First-principles data

[optB88-vdW] MoSi2-type Zr2Pd (space group I4/mmm): incompressibility = 128 GPa
[PET-MAD-S 1.6 (machine-learned potential)] rhombohedral Mg₂Cd₂HgSe₅ (space group R3m): incompressibility = 48 GPa